Simulation summary

At the r2SCAN+rVV10 level, the etch step (*Si)GeCl3 + Cl2(g) → *SiCl + GeCl4(g) (Cl2 breaking the last Ge-Si back bond; once the site has reacted with 2 Cl2) on Cl-terminated Si0.5Ge0.5(100)-(2×1) surface with one Cl per dimer atom (at a site where one Ge atom starts bonded to Cl at 2.17, Cl at 2.17, Cl at 2.17, Si at 2.52 Å, 1.22 nm² cell) (remark: includes the strain of a crowded layer; one random arrangement of the alloy) shows a bond length of the newly formed Si–Cl bond in the product state of 2.10 Å. According to r2SCAN+rVV10, the etch step Cl(g) → Cl (on the site's own Si), with the surface's Si-Si (the named bond) parted (the first reaction of Cl• near the Si-Si back bond of (*Si)2SiCl2; once the site has reacted with 1 HCl) on (111) surface of silicon with one H atop every top-layer Si atom (1.15 nm² cell) (remark: the path was followed in a higher electronic state) has a bond length of the newly formed Si–Cl bond in the product state of 2.07 Å. According to r2SCAN+rVV10, the etch step (*O)3Si(NH2) + HCl(g) → (*O)3SiCl + NH3(g) (HCl replacing NH2) on α-cristobalite SiO2(101) with 4.9 single silanols per nm² (1.63 nm² cell) has a d(Si–Cl) of the new bond in the product of 2.04 Å. According to r2SCAN+rVV10, the etch step (*NH)2(*O)Si(OH) + HCl(g) → (*NH)2(*O)SiCl + H2O(g) (HCl replacing OH) on amorphous Si2N2O with 1.7 NH2, 3.4 OH and 3.4 NH per nm² (at the Si that starts bonded to O at 1.62, O at 1.66, N at 1.70 and N at 1.73 Å, whose 1.62 Å bond breaks, 1.18 nm² cell) (remark: its edge-sharing tetrahedra may be unusually reactive; one patch of a glass that a learned potential made; one site of one small amorphous model; the surface is metastable, as it has a lower form) has a d(Si–Cl) of the new bond in the product of 2.05 Å. At the r2SCAN+rVV10 level, the etch step (*N)3SiF + HCl(g) → (*N)2SiClF + *NH (HCl breaking the Si-N back bond) on amorphous Si3N4 slab bearing 4.3 NH2 and 4.3 NH per square nanometer of surface (at the Si that starts bonded to F at 1.61, N at 1.74, N at 1.74 and N at 1.75 Å, whose 1.74 Å bond breaks, 1.16 nm² cell) (remark: its edge-sharing tetrahedra may be unusually reactive; one patch of a glass that a learned potential made; one site of one small amorphous model; the surface is metastable, as it has a lower form) shows a d(Si–Cl) of the new bond in the product of 2.05 Å and a d(N–H) of the new bond in the product of 1.02 Å. At the r2SCAN+rVV10 level, the reaction Si-H* + MoO2Cl2 → Si-Cl* + MoHO2Cl on hydrogen-terminated 4H-SiC(0001) surface with one H bonded to each topmost Si (0.98 nm² cell) (remark: on the hexagonally stacked one of this polytype's two terraces) shows a d(Si–Cl) of the new bond in the product of 2.07 Å.